Calculated properties

r2SCAN+SOC run on (10-10) hexagonal Au2CuMg3Y3 surface [P-62m], film thickness 19.6 Å (remark: doubtful: it includes the strain energy of another functional's geometry) finished: γ_surf = 1.3 J m-2
r2SCAN+SOC run on WMoSe2Te2, neutral Te vacancy in a sheet, 36-atom cell, from the pure elements (remark: doubtful: it includes the strain energy of another functional's geometry) finished: formation energy = 2.2 eV
DFT-r2SCAN run on tetragonal NbPd14Sc [P4/mmm], platinum incorporated on the palladium sublattice (Pt_Pd) (site 2 of 5), substituted fraction x = 1/28 finished: cell length a = 5.572 Å, unit-cell parameter c = 7.847 Å, average bond length at the dopant site (12 nearest neighbors) = 2.782 Å, relative change in volume per atom = 0.077 %
r2SCAN+SOC run on trigonal ordered In1.5Al1.5NAs2 [P3m1], neutral indium vacancy (V_In) (next to 4 As), 36-site supercell finished: D(E) averaged from about 0.4 eV below to about 0.4 eV above E_F = 0.210 states/eV per atom
DFT-r2SCAN run on rhombohedral Ba3O9Ti4 [R-3m], cesium incorporated on the barium sublattice (Cs_Ba) (12-fold site), substituted fraction x = 1/6 finished: ΔE_sub = 2.1 eV
DFT-r2SCAN run on trigonal PtScZn [P31m], neutral carbon at an interstitial site (C_i), 27-site supercell finished: D(E) averaged from about 0.4 eV below to about 0.4 eV above E_F = 0.560 states/eV per atom
OFR2 run on rhombohedral Al4IrPd3 [R3], silicon incorporated on the aluminum sublattice (Si_Al) (next to 6 Al, 2 Ir and 5 Pd), substituted fraction x = 1/16 (remark: doubtful: it includes the strain energy of another functional's geometry) finished: ΔE_sub = 0.4 eV
CAM-B3LYP run on orthorhombic ordered In0.75Ga0.25As0.5Sb0.5 [Amm2], aluminum incorporated on the indium sublattice (Al_In) (site 2 of 2), substituted fraction x = 1/12 (remark: doubtful) finished: calculated largest energy gap near the Fermi level = 1.916 eV, calculated occupied-unoccupied gap = 1.916 eV
DFT-r2SCAN run on Ti3Ir2Ge3 [P-62m] (remark: doubtful: the average over energy may be far from the value at the Fermi level itself, and can even change the other way) finished: D(E) averaged from about 0.4 eV below to about 0.4 eV above E_F = 0.579 states/eV per atom
DFT (LDA) run on AlTa3, slab model of the (010) surface, thickness t ≈ 10 Å (ordered-cell indices), In substitution at the outermost Al sites finished: vacuum work function = 5.0 eV
r2SCAN+SOC run on cubic Cu5La [F-43m], neutral copper vacancy (V_Cu) (6-fold site), 24-atom host supercell, La-rich regime (remark: doubtful: it includes the strain energy of another functional's geometry) finished: formation energy = 0.5 eV
GAM run on Ag2Au2AsF [Fdd2], (010) surface, 10.7 Å film finished: vacuum work function = 5.5 eV